With one-shot HSE06 on r²SCAN+rVV10 orbitals and geometries, we obtain for a free-standing (010) slab of polar orthorhombic (Pca21) HfO2 with 2 cation layers (polar axis ∥ c, double-sided H2O adsorption at 2 per 26 Å² per face) (remark: not checked against measurements) a formation energy relative to monoclinic P21/c bulk and gas-phase H2O at 0 K of 54.2 meV per cation and a parent-crystal ΔE vs. bulk monoclinic (P21/c) of 71.9 meV per cation.